formula & space group & system & theory & maximum distance from Li to its first-shell neighbors [Å] & ε$_{⊥}$ (normal to the (100) plane) [%] \\
\hline
LiSb$_{3}$O$_{4}$Cl$_{2}$ & Amm2 & (100) biaxial strain, ε = +2% & HSE06 & 2.071 & -0.264 \\